Computed values

LaFe2C2 (I4/mmm) was studied in PBEsol, where its formation energy per atom equals -0.3 eV atom⁻¹.